DFT results

## first-order saddle point on the gas-phase protolysis pathway from Ta(OH)2Br3 + H2O to Ta(OH)3Br2 + HBr, 2-step reaction in the singlet state, step 2
ωB97X-D3(BJ) results
magnitude of the imaginary frequency: 400 cm-1
total Hirshfeld charge on the first reactant's atoms: -0.07 e

## third transition state in the aqueous cleavage of the Si-O bond of Si(OH)3-OAl(OH)2(H2O) (a cluster model of a silicate of Al) by acid hydrolysis with H3O⁺, 3 further explicit waters, etchant at 1 mol/L, associative path; at this point: Si-O breaks
B3LYP-D4/C-PCM results
magnitude of the imaginary frequency: 69 cm-1

## saddle point for the gas-phase Si(OCH3)4 + Zn(C2H5)2 → Si(CH2CH3)(OCH3)3 + Zn(C2H5)(CH3O) ligand-exchange reaction, reaction path with 2S+1 = 1
ωB97X-D3(BJ) results
magnitude of the imaginary frequency: 162 cm-1
Si-Zn distance (additional bond between the two reactants): 2.56 Å
Si-Zn Mayer bond order (additional bond between the two reactants): 0.14
O-Zn distance (additional bond between the two reactants): 2.24 Å
O-Zn Mayer bond order (additional bond between the two reactants): 0.18
total Hirshfeld charge on the first reactant's atoms: -0.09 e

## TS of the protolysis Zn(C2H5)2(g) + (CH3)3CNH2(g) → Zn((CH3)3CNH)(C2H5)(g) + C2H6(g), reaction path with 2S+1 = 1
ωB97X-D3(BJ) results
magnitude of the imaginary frequency: 1612 cm-1
Zn-H distance (additional bond between the two reactants): 1.87 Å
Zn-H Mayer bond order (additional bond between the two reactants): 0.14
total Hirshfeld charge on the first reactant's atoms: 0.03 e